DFT results

crystal	symmetry	method	real part ε1 of the complex permittivity for 633 nm light	absorptive part ε2 of the complex permittivity for 633 nm light
hexagonal In3RhSc3Sn2	#189	r2SCAN	8.2	19
cubic F6YZn	#225	r2SCAN	0.70	0.11